* HfNF in F$\bar{4}$3m, Zr$_{Hf}$, 1 out of 16: PBEsol lattice constant a 5.128 Å, mean distance from the doped site to its 8 nearest neighbours 2.229 Å, change in volume per atom 0.089 %
* Mg$_{2}$Zn$_{5}$O$_{7}$ in R3m: PBE lattice constant a 3.271 Å, lattice constant c 55.87 Å
* MnHfO3 in R3c, neutral O vacancy, 40-atom cell, from the pure elements: r2SCAN (remark: doubtful: it includes the strain energy of another functional's geometry) defect formation energy 6.25 eV
* AlWCN in P3m1, (11$\bar{2}$0)-oriented surface, slab thickness = 4.7 Å: PBE surface energy 1.72 J/m2
* Al$_{5}$PAs$_{4}$ in R3m: MACE-MPA-0 (machine-learned potential) energy of formation -0.51 eV/atom
* BaPbNb2O6 in P4/mmm, neutral Ba vacancy, 40-atom cell, from the pure elements: MACE-MPA-0 (machine-learned potential) defect formation energy 2.70 eV
* SiGe$_{5}$C$_{6}$ in P31m, (10$\bar{1}$0)-oriented surface, slab thickness = 14.3 Å: rVV10 ionization energy 4.59 eV
* Hf2ZrS3Se3, neutral S-on-Se antisite (next to 1 Hf and 2 Zr) in a sheet, 27-atom cell: LDA ionization energy 6.01 eV
* In$_{3}$Ga$_{5}$Te$_{3}$Se$_{5}$ in P3m1, neutral V$_{Se}$ (site 1 of 5), pure-element reservoirs, 48-atom supercell: PBE+D3(BJ) defect formation energy 3.07 eV
* MgHg$_{2}$ in C2/m, (001)-oriented surface, slab thickness = 6.8 Å: r2SCAN (remark: doubtful: it includes the strain energy of another functional's geometry) surface energy 0.61 J/m2
* InGaO$_{3}$ in R$\bar{3}$, neutral V$_{O}$, pure-element reservoirs, 40-atom supercell: PBE defect formation energy 3.65 eV
* infinite-layer CaCuO$_{2}$, Bi$_{Cu}$, 1 out of 8: PET-OMAD-S (machine-learned potential) substitution energy 0.62 eV